Calculated properties

r²SCAN run on Ga2PdRhSc4 [#166] finished: absorption cross section per particle volume (C_abs/V) for a small sphere immersed in water, 400 to 700 nm = 17 μm²/μm³, absorption cross section per particle volume (C_abs/V) for a small sphere immersed in water, 700 to 1350 nm = 11 μm²/μm³
r²SCAN run on SnAu2Pd5 [#139] finished: average interband dielectric loss factor ε″ over the 800–2500 nm band = 67
r²SCAN run on Cu2MgO4 [Imma] finished: product of resistivity and electron mean free path along the least favourable axis = 133 ×10⁻¹⁶ Ω m²
r²SCAN run on InNi6Ta [#123] finished: reflectivity (450 nm) = 57 %, reflectivity (550 nm) = 61 %, reflectivity (633 nm) = 68 %, reflectivity (650 nm) = 69 %
r²SCAN run on Au2SnBi [Pm] finished: E_f = -0.03 eV atom⁻¹
r²SCAN+U+rVV10 run on Sn2WF8 [C2/m] finished: Sn-site Vzz = -23.1 ×10²¹ V/m², ηQ(Sn) = 0.10, W-site Vzz = -29.7 ×10²¹ V/m², ηQ(W) = 0.34
r²SCAN run on IrMnCrSi [#216] finished: absorption cross section per particle volume (C_abs/V) for a small sphere immersed in water, 400 to 700 nm = 7.3 μm²/μm³, absorption cross section per particle volume (C_abs/V) for a small sphere immersed in water, 700 to 1350 nm = 3.1 μm²/μm³
r²SCAN run on YPt4B [P6/mmm] finished: bulk elastic modulus = 203 GPa